Task: estimate the DFT (r2SCAN) result for a Ga atom (bonded to 4 O; 3.98 Å from the defect) at interstitial H (charge +1; as a hydroxyl; nearest metals Ga at 2.5 Å, Ga at 2.5 Å, Zn at 2.6 Å, In at 2.9 Å and In at 3.2 Å) in a-InGaZnO4 at a low density of 4.75 g/cm³ (remark: such values missed their lab check; a learned potential made the glass; the structure isn't a minimum in HSE06).
Answer: C_Q(⁷¹Ga) 7.9 MHz and quadrupolar asymmetry parameter ηQ 0.21